DFT results

YCuAsP (P4/nmm), Zr_Y center, 1 out of 8 / DFT-PBEsol / ΔE_sub 0.58 eV
Be2Mn (P63/mmc) / DFT-PBEsol / density of states within about 0.4 eV of the Fermi energy 0.633 states/eV per atom